r²SCAN+rVV10 gives the reaction HfI4 → HfI3* + I* at a full inhibitor layer of 3-hexyne (bound by hexyne → C6H9* + ½ H2; 2.7 per nm²) on pristine Cu(111) (cell footprint 1.48 nm²) (remark: the inhibitors move aside, over an unknown barrier) a Bader charge on the reacting Cu atom in the transition state of 0.04 e, a Bader charge on the reacting Hf atom in the transition state of 2.05 e and a Bader charge on the reacting I atom in the transition state of -0.39 e.